Q: What does HSE06-D3(BJ)//r2SCAN+rVV10 give for the reaction O-H* + B2H6 → O-B2H5* + H2 (first ligand exchange) on hydroxylated α-Al2O3(0001), with 15.3 bridging OH per nm² (1.37 nm² cell) (remark: r2SCAN+rVV10 missed its lab check on barriers; a lower path may exist; other bonds change too)?
A: The ΔE‡ (from an intermediate) is 2.20 eV, the energy of the transition state above the separated reactants is 1.45 eV, the backward barrier from the adsorbed products is 0.53 eV and the overall barrier height, largest energy difference between any state and a later, higher one, counting desorption is 2.20 eV.

Task: estimate the rev-vdW-DF2//r2SCAN+rVV10 result for the reaction OH* + HCOOH → O2CH* + H2O on methyl-terminated amorphous SiO$_{2}$ with residual OH (2.8 Si-CH$_{3}$ and 1.4 OH per nm²), a model of SiOCH (1.45 nm² cell) (remark: r2SCAN+rVV10 missed its lab check on barriers; one patch of a glass that a learned potential made; the saddle covers only part of the step; the slab may have a lower form).
Answer: transition-state energy relative to the adsorbed state 0.97 eV and saddle-point energy relative to the isolated reactants 0.24 eV

Q: What does r2SCAN+rVV10 give for the reaction O-HfCl3* + H2O → O-HfCl2(OH)* + HCl (co-reactant's ligand exchange; following O-H* + HfCl4 → O-HfCl3* + HCl; the grafted Hf is bonded to two O and one OH of the surface; one surface proton has also moved) on hydroxylated monoclinic HfO2(001), with 7.6 bridging OH per nm² (1.06 nm² cell) (remark: this method missed its lab check on barriers; a higher saddle may lie on the way; a lower path may exist; no saddle was found; the barrier may be largely the molecule's release from another site)?
A: The forward reaction barrier from the adsorbed state is 1.60 eV.

Q: What does rev-vdW-DF2//r2SCAN+rVV10 give for the reaction RuCp2 → C10H9Ru* + H* (by C-H scission, on the surface's metal atoms; RuCp2 = bis(cyclopentadienyl)ruthenium) at a full inhibitor layer of butanal (bound by butanal → C4H7O* + ½ H2; 5.6 per nm²) on bare TiN(100) (1.78 nm² cell) (remark: not checked against measurements; from a constrained structure, not a true saddle; its electronic state is in doubt)?
A: The transition-state energy relative to the adsorbed state is 5.78 eV.

Task: estimate the r2SCAN on r2SCAN+rVV10 geometries result for the reaction Si-H + CH3OH → Si-OCH3 + H2 of one molecule with one Si-H bond in amorphous hydrogenated silicon carbonitride (a-SiCN:H) containing 39 at.% hydrogen (Si$_{36}$N$_{22}$C$_{28}$H$_{54}$ model) (at the bond with the lowest transition state found) (remark: barely checked against measurements; the glass is a bond-switching model; probably about 0.2 eV too low, to judge by coupled cluster on molecules).
Answer: ΔE‡ relative to the molecule's lowest minimum beside the bond 1.53 eV

Q: What does RPBE//r2SCAN+rVV10 give for the reaction B2H6(g) → BH3* + BH3(g) (dissociative adsorption) at two bonded surface atoms (bare Ge and bare Ge) on Ge(110) surface with its remaining dangling bonds terminated by H (1.36 nm² cell) (remark: r2SCAN+rVV10 missed its lab check on barriers; the products lie above the transition state; the saddle covers only part of the step)?
A: The forward reaction barrier from the adsorbed state is 0.47 eV, the energy of the transition state above the separated reactants is 0.66 eV and the overall barrier height, largest energy difference between any state and a later, higher one, counting desorption is 1.25 eV.

Q: What does rev-vdW-DF2//r2SCAN+rVV10 give for the reaction N-H* + SiH(NMe2)3 → N-Si(NMe2)3* + H2 (SiH(NMe2)3 = tris(dimethylamino)silane) on amorphous Si$_{3}$N$_{4}$ surface with 4.3 NH$_{2}$ nm⁻² and 4.3 NH nm⁻² (1.16 nm² cell) (remark: r2SCAN+rVV10 missed its lab check on barriers; its edge-sharing tetrahedra may be unusually reactive; one patch of a glass that a learned potential made; the adsorbed and transition states count from slightly different forms of the surface; the slab has a lower form)?
A: The transition-state energy relative to the adsorbed state is 1.85 eV.

Q: What does HSE06-D3(BJ)//r2SCAN+rVV10 give for the reaction O-H* + HfCp2Me2 → O-Hf(C5H5)2Me* + CH4 (HfCp2Me2 = bis(cyclopentadienyl)dimethylhafnium) on hydroxylated m-ZrO$_{2}$($\bar{1}$11) with 4.5 × 10¹⁴ bridging OH/cm² (1.33 nm² cell) (remark: r2SCAN+rVV10 missed its lab check on barriers; includes a rearrangement of the surface)?
A: The transition-state energy relative to the adsorbed state is 0.49 eV.